{"compound": "orthorhombic bismuth oxide (Bi2O3)", "space_group": "#63", "system": "ion: Cu, by: interstitial, charge: 1, directions: 1", "method": "HSE06 (on a learned potential's structures, which DFT didn't relax again where its forces were small, with any size correction from that potential's own relaxations, and in HSE06's lattice)", "migration barrier for interstitial Cu⁺ along the easiest path, by HSE06 [eV]": 0.31}